Computed values

When initially clean, siloxane-terminated α-quartz SiO2(0001) with 0.7 O/nm² replaced by Cl (2 Cl per O) (1.44 nm² supercell) is calculated with r²SCAN+rVV10 (remark: from a provisional projection), the mean Cl-Si ICOHP (added Cl bonded to 1 Si) is -8.45 eV and the mean Cl-Si bond order ICOBI (added Cl bonded to 1 Si) is 0.90.

We ran r²SCAN+rVV10 on the otherwise bare (10-10) surface of β-Si3N4 with 4.5 Cl adatoms per nm² (1.32 nm² supercell) (remark: a rebuilt layer, which a real surface needn't reach; from a provisional projection) and found that its mean Cl-Si ICOHP (added Cl bonded to 1 Si) is -7.89 eV and its mean Cl-Si bond order ICOBI (added Cl bonded to 1 Si) is 0.90.